tetragonal LaSb2O4Cl (#123) | DFT-PBEsol | volume 16 Å³/atom
cubic ZnRa2TeO6 (#225) | DFT (LDA) | volume 14 Å³/atom
orthorhombic Sn2PdMgSr (#22) | PET-OMat-S (machine-learned potential) | volume 26 Å³/atom
tetragonal Ga3AgAs2Se2 (#115) | DFT-PBEsol | volume 24 Å³/atom